Computed values

We ran r2SCAN meta-GGA on N_{O} in Sc3ZnO (Pm-3m) (1 in every 7 substituted) and found that its mean density of states in a window of roughly ±0.4 eV centred on EF is 0.426 states/eV per atom.
We ran HSE06 hybrid DFT on the HfTaAu (100) surface (P4/nmm) (slab thickness = 5.1 Å) (remark: doubtful: it includes the strain energy of another functional's geometry) and found that its E_surf is 2.2 J/m^2.
When the (101) surface of Nb2Rh (I4/mcm) (10.0 Å film) is calculated with r2SCAN+SOC, the mean density of states in a window of roughly ±0.2 eV centred on EF is 1.073 states/eV per atom.
When Zr substituting for Pd (site 1 of 2) in D022 NbPd3 (I4/mmm) (1 in 27) is calculated with DFT (PBEsol), the mean density of states in a window of roughly ±0.4 eV centred on EF is 0.544 states/eV per atom.
When neutral V_{Mn} (12-fold site) in TiMn12 (C2/m) (26-atom supercell, Ti-rich conditions) is calculated with PET-OMat-S (machine-learned potential), the ΔEf is 1.8 eV.
We ran DFT (PBEsol) on the ordered In0.75Ga0.25P0.25As0.75 (11-20) surface (P3m1) (slab thickness = 6.3 Å) and found that its E_surf is 0.6 J/m^2.
We ran HSE06 hybrid DFT on Cu4In3Bi (Pmm2) and found that its formation energy is 0.0 eV/atom.
We ran DFT (PBEsol) on the (010) surface of La4AuBr5 (C2/m) (8.1 Å film) and found that its WF is 3.0 eV.
When Pb5STe4 (C2/m) is calculated with PET-MAD-S 1.6 (machine-learned potential), the lowest q = 0 optical phonon frequency ν_opt (minus sign if imaginary) is 17.55 cm^-1.
When the Li9BiSb2 (001) surface (Immm) (slab thickness = 13.9 Å) is calculated with DFT (PBEsol), the calculated band-gap energy is 0.8 eV.
When Mn5Fe3Co4Sn2Si2 (I-42m) is calculated with HSE06 hybrid DFT (remark: doubtful: the cell isn't fully relaxed), the mean density of states in a window of roughly ±0.4 eV centred on EF is 0.305 states/eV per atom, the spin polarization P close to the Fermi level is -42.91 % and the largest atomic spin magnetic moment is 4.290 μB.
When HfSc7As4 (I-42m) is calculated with MS-B86bl, the formation energy is -1.0 eV/atom.
When GaSn7Si6Ge10 (P1) (pair in the close arrangement) is calculated with HSE06 hybrid DFT (remark: doubtful: it includes the strain energy of another functional's geometry), the pair interaction energy (negative = attractive) is 0.248 eV.
When neutral Al_{Ru} (site 2 of 2) in Ru3CoNi2Al6 (I4/mmm) (24-atom simulation cell) is calculated with LAK, the mean density of states in a window of roughly ±0.4 eV centred on EF is 0.305 states/eV per atom.
When Na_{Rb} in RbTlIn2Cl4 (P2/m) (1 in every 4 substituted) is calculated with BEEF-vdW, the energy of substitution is 0.5 eV.
We ran BEEF-vdW on neutral O_{i} in Ca3YAu4 (Im-3m) (supercell size: 32 atoms, reference: pure elements) (remark: doubtful: it includes the strain energy of another functional's geometry) and found that its ΔEf is -3.1 eV.